First-principles data

Task: estimate the rev-vdW-DF2 result for the reaction Ru(C2H5)Cp(CO)2* → Ru(cyclo[CCHCHCHCH])(C2H5)(CO)2* + H* on Ru(10-15) precovered with 8.9 NH per nm² (1.69 nm² cell) (remark: this method missed its lab check on clean surfaces' barriers).
Answer: E_TS − E_IS, with the adsorbed reactant as initial state 1.09 eV and transition-state energy referenced to the vapour-phase reactant -0.54 eV